compound  symmetry  method  energy separation between the highest and second-highest valence bands at the VBM k-point [eV]
BaPbO2  No. 15  DFT-r2SCAN  0.54
Ho12Si5S28  No. 1  a calculation of effective masses (r²SCAN on HSE06's structure, without spin-orbit coupling)  0.10